First-principles data

Formula; Symmetry; System; Method; Remark; Result
Ta2Mo2S5Se3; P3m1; neutral S antisite on the Se site (site 2 of 3), 48-atom simulation cell; r²SCAN+SOC; doubtful: the cells may differ in a second way, such as a distortion that only some of them made, so their differences needn't come from the stated change; density of states within about 0.4 eV of the Fermi level 0.323 states/eV per atom
SnGe3; C2; neutral Ge monovacancy (site 5 of 5), Sn-rich limit, 36-atom supercell; HSE06; doubtful: it includes the strain energy of another functional's geometry; defect formation energy 2.6 eV
MgTe2; Pnnm; (010) facet, t_film = 17.6 Å; HSE06; -; electron affinity 3.8 eV
ScNbSi; P4/nmm; (100) surface, 3.8 Å film; r2SCAN; -; calculated band gap 0.0 eV
LaN2; I4/mmm; -; PBEsol; -; energy of formation -1.0 eV per atom
Li2TlAsI6; R-3; -; HSE12s; -; calculated band gap 2.6 eV
LiZrCu3Au; R3m; -; MS0; -; density of states within about 0.4 eV of the Fermi level 0.499 states/eV per atom
Ag8CuSn2; C2/m; -; r2SCAN; -; density of states within about 0.4 eV of the Fermi level 0.270 states/eV per atom
chalcopyrite ZnSnAs2; -; Sc on the Zn site, 1 of 8 replaced; TM; doubtful: it includes the strain energy of another functional's geometry; substitution energy -0.4 eV
LiMg2Ni3H9; P-3m1; -; r2SCAN; -; calculated band gap 0.0 eV
Ir2MnTe6; C2/m; -; PET-OMat-S (machine-learned potential); without LO-TO splitting; top optical phonon 256 cm⁻¹
Sr7In3O2; P2/m; neutral Sr monovacancy (site 4 of 4), 24-atom simulation cell; LDA; -; density of states within about 0.4 eV of the Fermi level 0.534 states/eV per atom